Computed values

r2SCAN+U run on barium copper manganese oxide Ba₄Cu₃MnO₈ (#131) finished: calculated smallest direct band-gap energy Eg,dir = 0.35 eV